Calculated properties

Formula & Space group & Functional & Remark & Density [g/cm³] & Lattice constant c [Å] \\
\hline
Ga2TeSe & R3m & PBE+D3(BJ) & doubtful & 5.269 & 24.33 \\